Compound & Symmetry & Method & Y 4d PDOS per atom integrated over occupied states & Band center ε_4d − EF of occupied Y states [eV] & W 5d PDOS per atom integrated over occupied states & Band center ε_5d − EF of occupied W states [eV] & Al 3p PDOS per atom integrated over occupied states & Band center ε_3p − EF of occupied Al states [eV] \\
\hline
Y3WAl3Ge2 & No. 189 & r²SCAN & 2.1 & -2.44 & 5.2 & -1.78 & 2.1 & -3.23 \\